Computed values

With GGA-PBEsol, we obtain for C2MoN3Ti4 (R3m, #160) a ΔE_f of -1.2 eV atom⁻¹.
Calculations on Al2Ni3Y (Cmmm, #65) with BEEF-vdW yield a ΔE_f of -0.6 eV atom⁻¹.
Calculations on Ca3AsClBr2 (P4/mmm) with TM yield a ΔE_f of -2.0 eV atom⁻¹.
With PET-MAD-S 1.6 (machine-learned potential), we obtain for Pd2InSn (Pmmm) a ΔE_f of -0.3 eV atom⁻¹.
Calculations on Ir2Si2Sr (I4/mmm, #139) with vdW-DF-C09 yield a ΔE_f of -0.9 eV atom⁻¹.
Calculations on Ag5Zr (P4/mmm, #123) with WC (remark: doubtful: it includes the strain energy of another functional's geometry) yield a ΔE_f of 0.0 eV atom⁻¹.
With WC, we obtain for Cd2SSe3Zn2 (P3m1, #156) a ΔE_f of -0.6 eV atom⁻¹.
Calculations on Al2P6Sc (P6/mmm, #191) with MACE-MPA-0 (machine-learned potential) (remark: doubtful: it relaxed to a cell whose proportions differ from the given one's by over 8%) yield a ΔE_f of 0.0 eV atom⁻¹.
With SevenNet-0 (machine-learned potential), we obtain for 2H-LiS2Ta (P63/mmc, #194) a ΔE_f of -1.3 eV atom⁻¹.
With SevenNet-l3i5 (machine-learned potential), we obtain for F6LiNa2 (P321, #150) (remark: doubtful: it relaxed to a cell whose proportions differ from the given one's by over 8%) a ΔE_f of -1.7 eV atom⁻¹.
With SevenNet-0+D3(BJ) (machine-learned potential), we obtain for Bi7PS12 (Pm) a ΔE_f of -0.4 eV atom⁻¹.
Calculations on Ni5Si (P-62m, #189) with AM05 (remark: doubtful: it includes the strain energy of another functional's geometry) yield a ΔE_f of -0.4 eV atom⁻¹.
Calculations on H7N3O3Sn (P21/c, #14) with rVV10 yield a ΔE_f of -0.2 eV atom⁻¹.
Calculations on C18H8N4Te2 (C2/m, #12) with MACE-MPA-0 (machine-learned potential) (remark: doubtful: it includes the strain energy of another functional's geometry) yield a ΔE_f of 0.1 eV atom⁻¹.
Calculations on Hg7Se6Te (R3m, #160) with HSE (remark: doubtful: it includes the strain energy of another functional's geometry) yield a ΔE_f of -0.3 eV atom⁻¹.
With WC, we obtain for CsAuC2 (P42/mmc) (remark: doubtful: it includes the strain energy of another functional's geometry) a ΔE_f of 0.2 eV atom⁻¹.